Computed values

Randomly distributed substitutional Re on Ti sites in titanium disilicide (TiSi₂) (Fddd) (11.9 per 100 lattice sites, or 36% of the Ti sites) was studied in r2SCAN on PBEsol geometries, where its rough share of the projected density of states at the Fermi level (on Ti) equals 55 %, its rough share of the projected density of states at the Fermi level (on Si) equals 15 % and its rough share of the projected density of states at the Fermi level (on Re) equals 30 %.